Computed values

r2SCAN gives a Zn atom (bonded to 4 O; 2.84 Å from the defect) at interstitial H (charge -1; as H on metal; nearest metals Zn at 1.7 Å, Zn at 1.7 Å, Zn at 2.6 Å, Zn at 2.8 Å and Zn at 3.3 Å) in amorphous form of InGaZnO4 (remark: such values missed their lab check; a learned potential made the glass; usually not the lowest form at this charge; includes a lasting rearrangement of the glass) a C_Q (e²qQ/h) of ⁶⁷Zn of 23.8 MHz and an EFG asymmetry parameter η of 0.50.